| compound | symmetry | case | functional | E_vac (most electronegative element) [eV] | change in net magnetic moment per vacancy [Bohr magnetons] |
|---|---|---|---|---|---|
| Cu1 H9 K1 Tc1 | Amm2 | neutral V_H | r²SCAN | 0.81 | 1 |